{"formula": "initially bare Mo(100), after adsorbing 5.1 Cl per nm²", "case": "0.79 nm² cell", "xc": "r²SCAN+rVV10", "remark": "a rebuilt layer, which a real surface needn't reach; r2SCAN+rVV10's magnetism here may be an artefact; this method missed its lab check on level shifts", "vacuum level relative to the Fermi level [eV]": 5.00, "work function change upon surface modification [eV]": 0.85}
{"formula": "gaseous TiBr2", "case": "name: titanium dibromide", "xc": "ωB97M-V without VV10//ωB97X-D3(BJ)", "net dipole moment [D]": 0.00}
{"formula": "aqueous cleavage of the B-O bond of B(OH)2-OSi(OH)3 (a cluster model of borosilicate glass) by H2O2 (keeping its O-O bond)", "case": "associative pathway, 3 additional explicit waters, etchant concentration 1 mol/L", "xc": "ωB97M-V/SMD//B3LYP-D4", "remark": "this method missed its lab check; in ωB97M-V/SMD it lies below a neighboring minimum, so is no barrier from that side", "ΔG at 25 °C from the separated reactants to the first transition state (B–O bond formation with hydrogen transfer) [kJ mol⁻¹]": 47.1}
{"formula": "lanthanum osmium germanide LaOsGe3", "sg": "I4mm, tetragonal", "case": "after r2SCAN structural relaxation", "xc": "DFT (PBEsol)", "Fermi velocity averaged over the Fermi surface [×10⁵ m/s]": 5.35}
{"formula": "reaction Hf(MeCp)(NH2)* → Hf(MeCp)(NH)* + H* on Hf/N-terminated HfN(100)", "xc": "optB88-vdW//rev-vdW-DF2", "remark": "the same calculation in rev-vdW-DF2 missed its lab check; the program warned about an electronic state; the barrier may be too low, as DFT didn't follow the whole path", "intrinsic activation energy of the surface step, from the adsorbed reactant [eV]": 0.72}
{"formula": "WSi2", "sg": "I4/mmm", "case": "interstitial H", "xc": "RPBE", "remark": "not checked against measurements", "defect formation energy relative to the lowest-energy H site at the W-rich limit where a native defect becomes spontaneous [eV]": 1.43, "defect formation energy relative to the lowest-energy H site at the Si-rich limit where a native defect becomes spontaneous [eV]": 0.66, "ΔEf relative to the most stable H site (midpoint chemical potentials) [eV]": 0.21}
{"formula": "gaseous Zr(MeCp)Me(OMe)", "case": "name: methoxo(methyl)(methylcyclopentadienyl)zirconium", "xc": "ωB97M-V//ωB97X-D3(BJ)", "Zr 4d component of the MO hosting the attached electron after geometry relaxation of the anion [%]": 60, "Zr 5s component of the MO hosting the attached electron after geometry relaxation of the anion [%]": 22, "C 2p component of the MO hosting the attached electron after geometry relaxation of the anion [%]": 12, "proportion of the added electron's orbital lying outside the occupied shells of the free atoms at the optimized anion geometry [%]": 4, "√⟨r²⟩ of the excess-electron orbital at the anion's equilibrium structure [Å]": 2.2}
{"formula": "gaseous IrO2I2", "case": "name: diiododioxoiridium", "xc": "ωB97M-V//ωB97X-D3(BJ)", "ΔE for cation relaxation from the neutral equilibrium structure to a rearranged structure [eV]": -0.69, "change in anion energy upon geometry optimization from the neutral structure [eV]": -1.08}